Computed values

When the loss of one H atom from adsorbed RuO₃(OH) to the Ru(101̄1) surface, leaving RuO₄* and H* is calculated with harmonic transition-state theory on optB88-vdW//rev-vdW-DF2 (remark: the same calculation in rev-vdW-DF2 missed its lab check on barriers; a bond is so stretched that an adsorbate may be little more than its pieces; the barrier may be far too high, as the path may not begin at the reactant's lowest pose), the decadic logarithm of the forward rate coefficient in s⁻¹ at 200 °C is 1.0, the decadic logarithm of the forward rate coefficient in s⁻¹ at 300 °C is 3.2 and the decadic logarithm of the forward rate coefficient in s⁻¹ at 400 °C is 4.7.
When the reaction Si(CH3)2(OC(CF3)(CHC(CF3)(O)))* → hfac* + Si(CH3)2* on Ir(111) (hfac: hexafluoroacetylacetonate) is calculated with harmonic transition-state theory on r2SCAN+rVV10//rev-vdW-DF2 (remark: the same calculation in rev-vdW-DF2 missed its lab check on barriers), the decadic logarithm of the forward rate coefficient in s⁻¹ at 200 °C is 5.1, the decadic logarithm of the forward rate coefficient in s⁻¹ at 300 °C is 6.7, the decadic logarithm of the forward rate coefficient in s⁻¹ at 400 °C is 7.8 and the log10 of the backward rate constant in site⁻¹ s⁻¹ at 300 °C and unit coverages is 8.0.